DFT results

We ran r²SCAN+rVV10 on K3La2PuS6 (space group #12) and found that its atomic volume is 28.1 A^3/atom.
When Sr2IrCuAl4 (space group #38) is calculated with r²SCAN, the bulk elastic modulus is 59 GPa.
When Bi3TcO7 (space group #4) is calculated with r²SCAN, the bismuth 6s density of states at the Fermi energy per eV per bismuth atom is 0.032, the bismuth 6p density of states at the Fermi energy per eV per bismuth atom is 0.025, the technetium 4d density of states at the Fermi energy per eV per technetium atom is 1.06 and the oxygen 2p density of states at the Fermi energy per eV per oxygen atom is 0.15.
We ran r²SCAN on HfZrMo4 (space group #216) and found that its elastic stiffness C11 is 278 GPa, its elastic stiffness C12 is 162 GPa and its elastic stiffness C44 is 72.3 GPa.
We ran r²SCAN on La2PdO4 (space group P4/ncc) and found that its avg. Bader vol. (La) is 19.4 Å³, its avg. Bader vol. (Pd) is 16.7 Å³ and its avg. Bader vol. (O) is 14.3 Å³.
We ran r²SCAN on Nb2VFe3 (space group #194) and found that its rigidity modulus is 92.2 GPa, its elastic modulus (E) is 238 GPa, its Poisson's ratio ν is 0.29, its crystallographic density D_x is 8.04 g cm⁻³, its bulk modulus is 188 GPa and its elastic anisotropy (universal index) is 0.15.
We ran r²SCAN on MgAg6Sn (space group #123) and found that its rigidity modulus is 22.8 GPa, its elastic modulus (E) is 62.9 GPa, its Poisson's ratio ν is 0.38, its crystallographic density D_x is 9.06 g cm⁻³, its bulk modulus is 89.0 GPa and its elastic anisotropy (universal index) is 4.4.
We ran r²SCAN on Cu2ZnIn (space group P4/mmm) and found that its unscreened plasma energy of the conduction electrons is 7.88 eV, its lowest principal unscreened plasma frequency is 6.64 eV, its lowest plasmon energy ħω_pl is 12.96 eV, its negative of the ratio of the real to the imaginary part of the permittivity at 633 nm is 0.43, its solar absorptivity of the opaque material is 27 % and its luminous transmittance of a 10 nm thick film is 12 %.
When C18H11IN2O (space group #2) is calculated with r²SCAN+SOC, the energy separation of the spin-split valence bands is 0.00 meV, the coefficient α of the SOC-induced valence-band spin splitting is 0.00 eV Å, the CB spin splitting is 0.00 meV and the coefficient α of the linear-in-k spin splitting in the conduction band is 0.00 eV Å.
We ran r²SCAN on alpha-bismuth tetratitanate and found that its energy spacing of the two uppermost valence bands is 0.00 eV.
We ran r²SCAN on Pd5AgSb (space group #123) and found that its mean Bader effective charge Q_B of Pd is -0.18 e, its mean Bader effective charge Q_B of Ag is 0.15 e and its mean Bader effective charge Q_B of Sb is 0.73 e.
When CuZn(SeO3)2 (space group P21/c) is calculated with r²SCAN, the copper site moment is 0.68 μB.
When Sr2Au4GaSi3 (space group P-4m2) is calculated with r²SCAN, the per-atom electron population of the occupied Au(5d) states is 9.6, the Au 5d-band center vs. E_F (occupied states) is -5.44 eV, the per-atom electron population of the occupied Ga(4s) states is 1.4, the Ga 4s-band center vs. E_F (occupied states) is -6.38 eV, the per-atom electron population of the occupied Ga(4p) states is 2.4 and the Ga 4p-band center vs. E_F (occupied states) is -3.38 eV.
We ran r²SCAN on Ta4FeNi (space group #97) and found that its reflectance at a wavelength of 450 nm is 58 %, its reflectance at a wavelength of 550 nm is 59 %, its reflectance at a wavelength of 633 nm is 59 % and its reflectance at a wavelength of 650 nm is 59 %.
When CeRhSi (space group #62) is calculated with r²SCAN, the theoretical minimum direct band gap is 0.20 eV.
When Sc6Ag5Ga (space group Cmmm) is calculated with r²SCAN, the rigidity modulus is 37.3 GPa, the elastic modulus (E) is 98.0 GPa, the Poisson's ratio ν is 0.32, the crystallographic density D_x is 6.16 g cm⁻³, the bulk modulus is 88.7 GPa and the elastic anisotropy (universal index) is 0.98.
We ran r²SCAN on Ca2RhCuGa (space group #44) and found that its rigidity modulus is 30.4 GPa, its elastic modulus (E) is 79.1 GPa, its Poisson's ratio ν is 0.30, its crystallographic density D_x is 5.12 g cm⁻³, its bulk modulus is 64.3 GPa and its elastic anisotropy (universal index) is 0.39.
We ran r²SCAN on Ag2CdSiS4 (space group #121) and found that its bulk elastic modulus is 64 GPa.
When SnVO4 (space group #65) is calculated with r²SCAN+U, the c-axis hole effective mass is 1.1 m_0, the effective mass of holes in the b direction is 5.0 m_0 and the m_h* (∥ a) is 5.6 m_0.
When CrCo2Pt3 (space group #65) is calculated with r²SCAN, the mean Bader effective charge Q_B of Cr is 1.04 e, the mean Bader effective charge Q_B of Co is 0.56 e and the mean Bader effective charge Q_B of Pt is -0.72 e.
When Ca2PdSi2 (space group #12) is calculated with r²SCAN, the elastic stiffness C44 is 47.6 GPa, the elastic stiffness C55 is 42.4 GPa, the elastic stiffness C66 is 47.0 GPa, the elastic stiffness C15 is -8.7 GPa, the elastic stiffness C25 is 8.4 GPa and the elastic stiffness C35 is 0.5 GPa.
We ran r²SCAN on Mg3Pd2AuGa3 (space group #189) and found that its palladium 4d density of states at the Fermi energy per eV per palladium atom is 0.16, its gold 5d density of states at the Fermi energy per eV per gold atom is 0.087, its gallium 4s density of states at the Fermi energy per eV per gallium atom is 0.083 and its gallium 4p density of states at the Fermi energy per eV per gallium atom is 0.47.
When U2Os3Si5 (space group #15) is calculated with r²SCAN, the per-atom electron population of the occupied U(6d) states is 2.9, the U 6d-band center vs. E_F (occupied states) is -3.47 eV, the per-atom electron population of the occupied U(5f) states is 2.9, the U 5f-band center vs. E_F (occupied states) is -0.73 eV, the per-atom electron population of the occupied Os(5d) states is 7.1 and the Os 5d-band center vs. E_F (occupied states) is -3.12 eV.
When SrPt4As6 (space group #15) is calculated with r²SCAN, the ratio of bulk to shear moduli (K/G) is 2.09, the longitudinal wave velocity is 4.55 km/s, the transverse acoustic velocity is 2.46 km/s, the average elastic wave velocity v_m is 2.75 km/s, the θ_D is 302 K and the minimum phonon thermal conductivity is 0.72 W m-1 K-1.